{"compound": "β-silicon carbide", "system": "Ag_C, charge +3, no free-carrier scattering, 1e20 defects/cm³, 300 K, relaxation-time approximation", "method": "HSE06 (partly with r2SCAN force constants) + T-matrix and Boltzmann transport", "remark": "the same calculation in r2SCAN missed its lab check on dopants that give free carriers; the defect's scattering is probably a little low; from a small supercell, whose images affect the defect strongly", "phonon frequency at 50% thermal conductivity accumulation [THz]": 5.3, "phonon mean-free-path threshold below which 50% of heat conduction occurs [nm]": 200}